First-principles data

formula, system, functional, remark, ⁶⁷Zn quadrupole coupling C_Q (eQV_zz/h) [MHz], electric field gradient asymmetry parameter
non-crystalline InGaZnO4 formed by cooling at 270 kelvin per picosecond, "Zn atom (bonded to 4 O at 1.89 to 2.16 Å), no defects, quench #4", DFT-r2SCAN, such values missed their lab check; a learned potential made the glass, 39.5, 0.31